crystal	case	method	remark	Ek of OH normal to the surface (t = 62.18 fs) [eV]	Ek of OH normal to the surface (t = 76.51 fs) [eV]
surface of amorphous HfO2, initially bare, with 2.5 HF per nm² added	recoil ejection of OH from the surface, recoil: 8.592 eV to whole OH, direction: outward normal, O-Hf bonds to surface: 3, depth of group's O below highest atom: 1.76 Å, cell: 1.19 nm², temperature: 0 K, one trajectory	r2SCAN molecular dynamics	a learned potential made the glass	1.22	1.04